Calculated properties

The (001) surface of YBi22MoAs8Te24 (Cm) was studied in r2SCAN+rVV10, where its surface energy equals 0.3 J/m^2.
Within r2SCAN, the (010) surface of Cu2Te3 (Pmma) is found to have a surface energy of 0.2 J/m^2.